Simulation summary

DFT (LDA) run on RbMgBi in P4/nmm (remark: doubtful: the gap is so narrow that the bands may be inverted) finished: hole effective mass (harmonic mean over directions) = 0.391 m0
r²SCAN+D3(BJ) run on CaSb2F12 in C2, freestanding sheet, 2L (remark: doubtful) finished: hole effective mass (harmonic mean over directions) = 5.441 m0